Computed values

scalar-relativistic r2SCAN gives the isolated neutral N–Co diatomic system (lowest electronic state found) a highest occupied one-electron energy level at an internuclear separation of 0.9 Å of -3.74 eV, a highest occupied one-electron energy level at an internuclear separation of 1 Å of -3.90 eV, a highest occupied one-electron energy level at an internuclear separation of 1.1 Å of -4.14 eV, a highest occupied one-electron energy level at an internuclear separation of 1.2 Å of -4.41 eV, a highest occupied one-electron energy level at an internuclear separation of 1.3 Å of -4.68 eV and a highest occupied one-electron energy level at an internuclear separation of 1.4 Å of -5.49 eV. r2SCAN+rVV10//rev-vdW-DF2 predicts that the reaction Mo(OH)Cl4* → MoOCl4* + H* on Mo(110) (remark: this method puts whole depositions too far uphill) has a ΔE_r (each adsorbed species calculated separately) of -1.10 eV. HSE06 gives LaPdGa6 (P4/mmm) (r2SCAN structure) an average carrier speed at the Fermi level of 9.30 ×10⁵ m/s. r²SCAN gives cobalt disilicide (CoSi2) (Fm-3m) (fluorite-type structure, in uniaxial strain normal to (100), lateral lattice held) (remark: run without spin, though a magnetic state lies lower at the highest stress) a ρv² of the slowest elastic wave at 24% elongation of 28.0 GPa. DD-RSH-CAM predicts that H at an interstitial site (H(i)) in alpha-arsenic triselenide (remark: a lower state may be missing; this method missed its lab check) has a (+1/-1) transition level above the valence band of 1.21 eV and a (+1/-1) transition level below the conduction band of 0.97 eV. r2SCAN+rVV10 gives RuO4 adsorbed on a full inhibitor layer of hexanethiol (bound by HexSH → C6H13S* + ½ H2; 6.1 per nm²), less one molecule per cell, on bare copper(111) (1.48 nm² cell) (remark: not checked against measurements) a molecular adsorption energy, E(surface + molecule) − E(surface) − E(molecule) of -3.16 eV. PBEsol gives sphalerite-type AlN with Zn and V occupying 8.33% and 4.17% of the cation sublattice, respectively (stress-free, one quasi-random Al42Zn4V2N48 cell) (remark: not checked against measurements) a lattice constant a of 4.397 angstrom. scalar-relativistic PBE0 predicts that the isolated neutral Be–I diatomic system (lowest electronic state found, classical scattering by the repulsive part of the potential, by centre-of-mass energy) (remark: not checked against measurements) has a momentum-transport cross section for collisions at 100 eV of 2.71 Å², a momentum-transport cross section for collisions at 300 eV of 1.43 Å² and a momentum-transport cross section for collisions at 1000 eV of 0.626 Å². PBEsol on HSE06 geometries predicts that a La-on-Zr substitution (La(Zr)) in monoclinic zirconia (charge 0, spin 1/2, about C1 symmetry, nucleus: O with 2 Zr at 2.05 to 2.12 Å, 1 O at 2.10 Å and 1 La at 2.37 Å, with the most spin) (remark: a lower, rearranged state exists) has an isotropic hyperfine parameter a for ¹⁷O of -35.9 MHz, a ¹⁷O dipolar hyperfine coupling T (A∥ = a_iso + 2T) of -67.0 MHz, an oxygen-17 quadrupole coupling constant (QCC) of -6.41 MHz and an integrated spin magnetization in the atom's Voronoi volume of 0.421 electrons. r2SCAN+rVV10 gives initially bare Si0.5Ge0.5(100), with buckled dimers (p(2×2)), after adsorbing 4.9 F per nm² (1.23 nm² cell) (remark: a rebuilt layer, which a real surface needn't reach; one random arrangement of the alloy) a mean Bader charge before modification of surface Si bonded to 1 F of the added atoms of -0.15 e, a post-modification mean Bader charge of surface Si bound to 1 added F of 0.81 e, a mean bond length before surface modification of the Si–Ge and Si–Si backbonds that stay unbroken (surface Si that binds 1 of the added F atoms) of 2.370 angstrom and a post-modification mean length of intact back-bonds to Ge and Si at surface Si sites with 1 added F of 2.404 angstrom. ωB97X-D3(BJ) gives gaseous SF5Cl⁺ (doublet, cation of: chloropentafluorosulfur) a Hirshfeld partial charge on sulfur of 0.68 e, a least positive Hirshfeld charge at a single F center of 0.00 e, a maximum Hirshfeld atomic charge q_max(F) of 0.04 e, a Hirshfeld partial charge on chlorine of 0.27 e, a Hirshfeld spin population on the S atom of 0.00 and a spin population (Hirshfeld) of each fluorine atom of 0.00. ωB97M-V//PBE0-D3(BJ) predicts that the gas-phase reaction Cu(hfac)(OH2) → Cu(hfac) + H2O (hfac: hexafluoroacetylacetonato) (remark: this method missed its lab check) has a bond dissociation enthalpy, ΔH_298 of 80.7 kJ/mol, a Gibbs free energy change of the reaction at 298 K and 1 bar of 44 kJ/mol, a Gibbs free energy change of the reaction at 500 K and 1 bar of 18 kJ/mol and a Gibbs free energy change of the reaction at 700 K and 1 bar of -8 kJ/mol. B2GP-PLYP-D3(BJ)//ωB97X-D3(BJ) predicts that the gas-phase dissociative ionization e⁻ + Ge(OH)(OtBu) → Ge(OtBu) + OH⁺ + 2 e⁻ (remark: not checked against measurements) has an E_th (thermochemical, 0 K) of 17.44 eV. r2SCAN+rVV10 gives polar orthorhombic HfO2 (space group Pca2_1) with 6.25% of the cations replaced by Sc and 6.25% by Ta (stress-free, one quasi-random Hf28Sc2Ta2O64 cell, uniform polarization reversal with the polar and spacer layers swapping roles) (remark: not checked against measurements) a polarization reversal barrier of 83.0 meV per formula unit, an energy difference between the reversed and initial states at fixed dopant positions of 1.0 meV per formula unit and a half of the polarisation reversal 2P_s along the c-axis of 54.3 μC/cm². r²SCAN predicts that 3C-silicon carbide (3C polytype) has an upper edge of the phonon spectrum (216-site supercell, LO-TO splitting neglected) of 965 cm-1. r²SCAN gives wurtzite AlN alloyed with B and La at 4.17% and 4.17% of the cation sites, respectively (stress-free, one quasi-random Al44B2La2N48 cell) a v_L along c at constant D of 10.50 km/s. PBE0-D3(BJ)//ωB97X-D3(BJ) predicts that gaseous AlHEt2 (name: diethylhydridoaluminium) (remark: not checked against measurements; the ion is at best metastable) has an adiabatic electron affinity E_ea of 0.20 eV and a vertical detachment energy of the anion of 0.87 eV. transition-state theory on r2SCAN+rVV10 predicts that trimethylgallium adsorbed on a full inhibitor layer of aniline (bound by aniline + OH* → C6H6N* + H2O; 4.5 per nm²), less one molecule per cell, on a-Al2O3 with a surface OH coverage of 7.2 per nm² (1.11 nm² cell, gas at 10 Pa) (remark: not checked against measurements; one patch of a glass that a learned potential made; the slab has a lower form; with estimated vibrations) has a log₁₀ of the equilibrium fractional surface coverage of the undissociated molecule at 250 °C, reactions excluded of -3.8. rev-vdW-DF2 predicts that substitutional N on the Te site in freestanding 2H-WTe2 monolayer (remark: such values missed their lab check) has a (+1/0) donor level above the valence band of -0.20 eV, a (+1/0) donor level below the conduction band of 1.30 eV, an ε(+1/0) − E_vac of -5.10 eV, a (0/-1) acceptor level above the valence band of 0.50 eV, a (0/-1) acceptor level below the conduction band of 0.60 eV and an ε(0/-1) − E_vac of -4.40 eV. r2SCAN + Boltzmann transport with a constant relaxation time gives Y3In5 (Cmcm) (r2SCAN structure, axes b < a < c) (remark: this method missed its lab check on Hall coefficients for a constant mean free path; the mean Hall coefficient's sign depends on the scattering that is assumed) an ordinary Hall coefficient R_0 at 295 K in a weak field parallel to a (negative for electron-like carriers) of -1.19 ×10⁻¹⁰ m³/C, a normal Hall coefficient at 295 K (low field along b, negative for n-type conduction) of -5.42 ×10⁻¹⁰ m³/C, a low-field ordinary Hall coefficient R_H at 295 K for B ∥ c of -5.59 ×10⁻¹⁰ m³/C and an ordinary ⟨R_H⟩ (295 K, B → 0, orientation average) of -4.07 ×10⁻¹⁰ m³/C. r²SCAN predicts that a free-standing 3.03 nm thick (110) film of scandium trialuminide (Al3Sc) (Pm-3m) (21 atomic layers, both faces Al-terminated) (remark: not checked against measurements) has an excess energy with respect to bulk at 0 K with metallic aluminum as the reference for surplus atoms of 0.095 eV per atom and an excess energy normalised by nominal surface area (T = 0 K, extra atoms referred to aluminum metal) of 1.36 J/m^2. PBEsol predicts that antipolar orthorhombic (Pbca) ZrO2 with Sr on 3.12% of the cation sites and compensating vacancies on 1.56% of the O sites (clamped to the polar phase's (001) plane at +1% biaxial strain, in its own lowest orientation, one quasi-random Zr31SrO63 cell) (remark: not checked against measurements) has a smallest pseudocubic lattice constant of 4.998 angstrom, a b_pc (a_pc ≤ b_pc ≤ c_pc) of 5.106 angstrom and a largest of the three pseudocubic cell lengths of 5.319 angstrom. r2SCAN-D4//ωB97X-D3(BJ) predicts that the gas-phase reaction Al(CH3)3 + Si(NH2)4 → Al(CH3)2(NH2) + Si(CH3)(NH2)3 (second reactant: a molecular model of an amino group; surface modeled: silicon nitride) (remark: not checked against measurements) has an activation enthalpy ΔH‡ at 298 K for the singlet pathway from isolated reactants of 21.0 kJ/mol. LAK on r2SCAN geometries gives an O atom (neighbours Ga at 1.84 Å (which has 4 O), In at 2.11 Å (4 O), In at 2.18 Å (5 O); 3.23 Å from the defect) at an O vacancy (charge +1; the missing O was bonded to 4 In; nearest metals In at 1.9 Å, In at 2.3 Å, In at 2.5 Å, In at 2.7 Å and In at 3.6 Å) in amorphous In-Ga-Zn oxide (In:Ga:Zn = 2:1:1) (remark: not checked against measurements; a learned potential made the glass; this form is never the stable one in HSE06) a ¹⁷O Fermi contact term of -50.3 MHz, a smallest-magnitude ¹⁷O A-tensor principal component of -41.1 MHz, a ¹⁷O hyperfine tensor eigenvalue of second-largest magnitude of -41.2 MHz and a ¹⁷O hyperfine tensor eigenvalue of greatest magnitude of -68.4 MHz. CCSD(T)//PBE0-D3(BJ) gives the gas-phase reaction Te(OtBu)2 + H2O → Te(OH)(OtBu) + tBuOH (remark: not checked against measurements) a ΔH(298 K) of reaction of 16.3 kJ/mol. harmonic transition-state theory on r2SCAN+rVV10//rev-vdW-DF2 predicts that scission of SiH3F* into SiH2F* and H* on the (100) face of the δ phase of Ni2Si terminated by Ni (axes b < a < c) (remark: the same calculation in rev-vdW-DF2 missed its lab check on barriers; it probably has a faster way to split) has a log10 of the forward rate coefficient in s⁻¹ at 200 °C of 11.1, a log10 of the forward rate coefficient in s⁻¹ at 300 °C of 11.5, a log10 of the forward rate coefficient in s⁻¹ at 400 °C of 11.8, a log10 of the reverse rate coefficient in s⁻¹ per surface site at 300 °C, for unit coverages of the reacting species of 7.4 and a log10 of the reactive uptake coefficient per gas-surface collision at T = 300 °C of 0.0. r²SCAN predicts that polar orthorhombic (Pca21) Hf0.5Zr0.5O2 with Mg on 3.12% of the cation sites and compensating vacancies on 1.56% of the O sites ((001) film at -2% biaxial strain, one quasi-random Zr16Hf15MgO63 cell) (remark: not checked against measurements) has a lattice constant a of 5.153 angstrom, a lattice constant b of 4.948 angstrom and a lattice constant c of 5.154 angstrom. r²SCAN predicts that zinc blende AlN with Mg on 16.7% of the cation sites and Zr on 16.7% of the cation sites (stress-free, one quasi-random Al32Mg8Zr8N48 cell) (remark: not checked against measurements) has a relative energy (wurtzite phase = 0) of 62.4 meV per formula unit. r2SCAN+rVV10 predicts that wurtzite Al0.67Sc0.33N with Mg on 6.25% of the cation sites and compensating vacancies on 2.08% of the N sites (stress-free, one quasi-random Al29Sc16Mg3N47 cell) has an effective coordination number of nitrogen of 3.8 and a mean bond length at N sites of 1.952 angstrom. r²SCAN gives C at an interstitial site (C(i)) in palladium (Pd) (Fm-3m) (most stable site, C next to 6 Pd) (remark: run without spin, though r2SCAN would give the crystal moments) a Bader charge on C of -0.33 e and a V_Bader(C) of 6.4 Å³. PBE0-D3(BJ) gives the gas-phase reaction Ru(CO)4(py) → Ru(CO)4 + pyridine (py: pyridine) (remark: this method missed its lab check) a bond dissociation enthalpy, ΔH_298 of 107.0 kJ/mol and an entropy of reaction at 298 K and 1 bar of 160 J/(mol K). DD-r2SCAN predicts that the N–vacancy pair (N(Si)–V(Si)) in silicon-I (in its lowest form at each charge) (remark: the spin is unsure) has a (0/-1) acceptor level above the valence band of 0.79 eV, a pressure coefficient of the (0/-1) charge transition level with respect to the valence band edge of -45 meV/GPa and a linear pressure coefficient of E_CBM − ε(0/-1) of 28 meV/GPa.